First-principles data

ZrHfO4 (No. 7), Mg_Hf-Ta_Hf associate, polar orthorhombic phase, Hf and Zr in alternate (001) planes, charge 0, spin 1/2, about C1 symmetry, nucleus: Mg with 6 O at 2.08 to 2.29 Å, part of the defect, 2.1 Å from the atom with the most spin; PBEsol on HSE06 geometries (remark: the isotropic part lacks core polarization); isotropic part of the ²⁵Mg hyperfine tensor 2.58 MHz; axial component b of the ²⁵Mg hyperfine tensor (A_∥ = A_iso + 2b) -0.19 MHz